Computed values

Task: estimate the DFT-PBEsol result for the (010) surface of PdSeS in Pca21 (5.7 Å film).
Answer: mean NN distance 2.241 Å, film thickness (nucleus to nucleus) 3.965 Å and minimum interatomic distance 2.192 Å